DFT results

crystal & space group & functional & result \\
\hline
HfPd₂Al & P6₃/mmc & DFT-r2SCAN & electronic DOS in a window of about ±0.2 eV centered on the Fermi energy 0.509 states/eV per atom \\
C4H12Pb & Pnma & rVV10 & CBM effective mass 0.58 mₑ \\
Ti₂Zr₂CN₃ & R-3m & rev-vdW-DF2 & electronic DOS in a window of about ±0.2 eV centered on the Fermi energy 0.343 states/eV per atom \\
BaHfAs₂ & P6₃/mmc & SevenNet-l3i5 (machine-learned potential) & VRH shear modulus G 30.16 GPa; polycrystalline Young's modulus (Hill) 79.06 GPa; c11 100.5 GPa; c12 44.81 GPa; c13 57.01 GPa; c33 110.3 GPa \\